Simulation summary

We ran r2SCAN meta-GGA on Al9CaMn3 (space group C2/m) and found that its electron occupation of the 3d subshell per manganese atom is 5.9, its EF-referenced center of mass of the occupied Mn 3d partial DOS is -2.47 eV, its electron occupation of the 3p subshell per aluminum atom is 2.3 and its EF-referenced center of mass of the occupied Al 3p partial DOS is -3.79 eV. We ran r2SCAN+rVV10 on CuRa2S5U (space group Cmc21) and found that its Cu–S nearest-neighbor distance is 2.27 Å, its U–S nearest-neighbor distance is 2.54 Å and its Ra–S nearest-neighbor distance is 3.07 Å.